Q: What does optB88-vdW//rev-vdW-DF2 give for the reaction CCCCHO* + O* → CCCCO* + OH* on Ru(10-11) (remark: the same calculation in rev-vdW-DF2 missed its lab check)?
A: The activation energy relative to the separately adsorbed reactants is 2.06 eV.

Task: estimate the optB88-vdW//rev-vdW-DF2 result for the reaction H2* + Br* → HBr* + H* on Al-terminated Al3Ta(110) (remark: the same calculation in rev-vdW-DF2 missed its lab check).
Answer: activation energy relative to the separately adsorbed reactants 1.63 eV

Q: What does rev-vdW-DF2 give for the elementary step CH3C(O)NCH2* + O* → CH3C(O)NCH* + OH* on Rh(111) (remark: this method missed its lab check)?
A: The activation energy relative to the separately adsorbed reactants is 1.52 eV.

Task: estimate the rev-vdW-DF2 result for the reaction H2* + F* → HF* + H* on Ru/Si-terminated CsCl-type RuSi(110) (remark: this method missed its lab check).
Answer: activation energy relative to the separately adsorbed reactants 0.94 eV

Q: What does rev-vdW-DF2 give for the step Mo(CH2CHCH2)* + H* ⟶ CH3CHCH2* + Mo* on the Mo(111) slab (remark: this method missed its lab check; the saddle is only one stage's, and another may be higher; DFT didn't follow the whole path; the saddle is mainly another motion than the bond's breaking)?
A: The activation energy relative to the separately adsorbed reactants is 1.24 eV.

Q: What does RPBE//rev-vdW-DF2 give for the reaction Sc(MeCp)3* + H* → Sc(MeCp)2* + MeCpH* on Al/Sc-terminated Al3Sc(111) (MeCpH: 1-methylcyclopentadiene) (remark: the saddle is only one stage's, and another may be higher; DFT didn't follow the whole path)?
A: The activation energy relative to the separately adsorbed reactants is 1.44 eV.

Task: estimate the rev-vdW-DF2 result for the elementary step Ni(CH2CHCH2)2* + H* → Ni(CH2CHCH2)* + CH3CHCH2* on Ni(111) (remark: this method missed its lab check; the saddle is only one stage's, and another may be higher; DFT didn't follow the whole path).
Answer: activation energy relative to the separately adsorbed reactants 1.10 eV

Task: estimate the optB88-vdW//rev-vdW-DF2 result for the reaction Ti(CH3CH(CH3)O)4* + H* → Ti(CH3CH(CH3)O)3* + CH3CH(CH3)OH* on Si-terminated C54-TiSi2(111) (remark: the same calculation in rev-vdW-DF2 missed its lab check; the saddle is only one stage's, and another may be higher; DFT didn't follow the whole path).
Answer: activation energy relative to the separately adsorbed reactants 1.75 eV

Q: What does optB88-vdW//rev-vdW-DF2 give for the reaction 2 NH* → NH2* + N* on N-terminated ε-TaN(10-11) (remark: the same calculation in rev-vdW-DF2 missed its lab check; a much lower path may exist)?
A: The activation energy relative to the separately adsorbed reactants is 2.13 eV.

Q: What does RPBE//rev-vdW-DF2 give for the surface reaction WOCl4(ads) + SiI3(ads) → WOCl3(ads) + SiClI3(ads) on Si-terminated tetragonal WSi2(112) (remark: close to its periodic image, so may depend on the cell's size; the barrier may be far too high, as the path may not begin at the reactant's lowest pose; only an estimate, as no saddle converged; further bonds break past the saddle)?
A: The activation energy relative to the separately adsorbed reactants is 1.06 eV.

Task: estimate the optB88-vdW//rev-vdW-DF2 result for the surface reaction AlH(CH3)2Cl(ads) + Rh(PF3)2(ads) → Al(CH3)2Cl(ads) + RhH(PF3)2(ads) on Al/Rh-terminated RhAl(110) (remark: the same calculation in rev-vdW-DF2 missed its lab check; a bond is so stretched that an adsorbate may be little more than its pieces; the barrier may be far too high, as the path may not begin at the reactant's lowest pose; only an estimate, as no saddle converged).
Answer: activation energy relative to the separately adsorbed reactants 1.46 eV

Q: What does rev-vdW-DF2 give for the Langmuir–Hinshelwood reaction between Al(N(CH3)2)3* and CoCl2* yielding Al(N(CH3)2)3Cl* and CoCl* on the Al/Co-terminated CoAl(110) slab (remark: this method missed its lab check; the barrier may be far too high, as the path may not begin at the reactant's lowest pose)?
A: The activation energy relative to the separately adsorbed reactants is 1.33 eV.

Q: What does RPBE//rev-vdW-DF2 give for the reaction RuCl2(CO)3* + Al* → RuCl(CO)3* + AlCl* on Al-terminated RuAl(100) (remark: a lower minimum lies just before the saddle)?
A: The activation energy relative to the separately adsorbed reactants is 0.26 eV.

Q: What does rev-vdW-DF2 give for the elementary step CH2* + O* → CH* + OH* on W(110) (remark: this method missed its lab check)?
A: The activation energy relative to the separately adsorbed reactants is 1.19 eV.

Task: estimate the r2SCAN+rVV10//rev-vdW-DF2 result for the elementary step CH2C(O)CHC(CH)O* + O* → CH2C(O)CHC(C)O* + OH* on Co(0001) (remark: the same calculation in rev-vdW-DF2 missed its lab check; its magnetic state may differ from rev-vdW-DF2's).
Answer: activation energy relative to the separately adsorbed reactants 1.43 eV

Task: estimate the optB88-vdW//rev-vdW-DF2 result for the elementary step CCH2CH2C* + O* → CCH2CHC* + OH* on Ir(111) (remark: the same calculation in rev-vdW-DF2 missed its lab check).
Answer: activation energy relative to the separately adsorbed reactants 1.72 eV

Task: estimate the r2SCAN+rVV10//rev-vdW-DF2 result for the reaction Rh(acac)(CO)2* + H* → Rh(CO)2* + Hacac* on Si-terminated MnP-type RhSi(011) (axes b < a < c) (Hacac: acetylacetone (enol), acac: acetylacetonate) (remark: the same calculation in rev-vdW-DF2 missed its lab check; only an estimate, as no saddle converged).
Answer: activation energy relative to the separately adsorbed reactants 0.80 eV

Task: estimate the rev-vdW-DF2 result for the reaction SiCH3* + H* → CH4* + Si* on Si-terminated hexagonal MoSi2(10-11) (remark: this method missed its lab check).
Answer: activation energy relative to the separately adsorbed reactants 2.11 eV

Q: What does rev-vdW-DF2 give for the reaction MoCl5* + Si* → MoCl4* + SiCl* on Si-terminated Mo5Si3(110) (remark: this method missed its lab check; further bonds break past the saddle)?
A: The activation energy relative to the separately adsorbed reactants is 1.08 eV.